First-principles data

Within r2SCAN, intermetallic ScMo$_2$Mn$_9$ in C2 is found to have a Sc 3d PDOS per atom integrated over occupied states of 1.9, an occupied Sc 3d band centre relative to E$_F$ of -1.90 eV, a Mo 4d PDOS per atom integrated over occupied states of 5.5, an occupied Mo 4d band centre relative to E$_F$ of -1.89 eV, a Mn 3d PDOS per atom integrated over occupied states of 5.7 and an occupied Mn 3d band centre relative to E$_F$ of -3.06 eV.

NpO$_2$Br in P2$_1$/m was studied in r2SCAN+rVV10, where its Br 4p PDOS per atom integrated over occupied states equals 5.2 and its Br 4p-band center vs. VBM (occupied states) equals -1.45 eV.

Within r2SCAN, intermetallic Y$_3$Au$_2$Ga in P4/mmm is found to have a Ga 4p PDOS per atom integrated over occupied states of 2.4 and an occupied Ga 4p band centre relative to E$_F$ of -2.01 eV.

Ru4Al3Ge in Pmmm was studied in r2SCAN, where its Ge 4p PDOS per atom integrated over occupied states equals 2.6 and its occupied Ge 4p band centre relative to E$_F$ equals -4.51 eV.

Within r2SCAN+U+rVV10, RbCdNiCl$_6$ (rubidium cadmium nickel chloride) in C2 is found to have a Cl 3p PDOS per atom integrated over occupied states of 5.6 and a Cl 3p-band center vs. VBM (occupied states) of -1.48 eV.

La$_2$YAgS$_5$ (lanthanum yttrium silver sulfide) in Cmc2$_1$ was studied in r2SCAN, where its S 3p PDOS per atom integrated over occupied states equals 4.7 and its S 3p-band center vs. VBM (occupied states) equals -3.02 eV.

Within r2SCAN+rVV10, C$_{22}$H$_{26}$CdN$_8$O$_6$ in P$\bar{1}$ is found to have a Cd 4d PDOS per atom integrated over occupied states of 10, a Cd 4d-band center vs. VBM (occupied states) of -6.47 eV, a C 2p PDOS per atom integrated over occupied states of 2.8, a C 2p-band center vs. VBM (occupied states) of -4.78 eV, an O 2p PDOS per atom integrated over occupied states of 4.5 and an O 2p-band center vs. VBM (occupied states) of -3.48 eV.

Within r2SCAN, UAsP in P4/nmm is found to have a P 3p PDOS per atom integrated over occupied states of 3.4 and an occupied P 3p band centre relative to E$_F$ of -2.50 eV.